Simulation summary

formula  system  method  remark  result
surface-bound CH2CNCH2 on aluminum-terminated θ-CuAl2(001)  -  rev-vdW-DF2  the surface itself rearranges  shortest bond from adsorbate C to surface Al 2.07 Å; shortest bond from adsorbate N to surface Al 1.89 Å; C-H bond length within the adsorbate 1.10 Å; C-C bond length within the adsorbate 1.45 Å; longest C-N bond length within the adsorbate 1.47 Å
Ru(tmm)(CO)3 adsorbed on Al-terminated RuAl(100) precovered with 1.9 tmm per nm²  1.61 nm² cell, tmm: trimethylenemethane  rev-vdW-DF2  -  shortest bond from adsorbate C to surface Al 2.04 Å; shortest bond from adsorbate O to surface Al 2.05 Å; longest Ru-C bond length within the adsorbate 2.29 Å; longest C-C bond length within the adsorbate 1.50 Å; longest C-O bond length within the adsorbate 1.20 Å
Al(C2H5)3Cl on Al-terminated Al3Ti(110)  -  rev-vdW-DF2  -  shortest bond from adsorbate C to surface Al 2.55 Å; shortest bond from adsorbate Cl to surface Al 2.36 Å; longest Al-C bond length within the adsorbate 2.03 Å; longest C-C bond length within the adsorbate 1.54 Å; Al-Cl bond length within the adsorbate 2.40 Å